Computed values

| crystal | system | theory | remark | total boron spin population [electrons] | total carbon spin population [electrons] | total hydrogen spin population [electrons] | total nitrogen spin population [electrons] |
|---|---|---|---|---|---|---|---|
| h-BN | (C_B + H_i) complex, at the measured lattice, charge +1, spin 1/2, about C3v symmetry | HSE06 | this charge is never the stable one | 0.01 | 0.05 | 0.17 | 0.77 |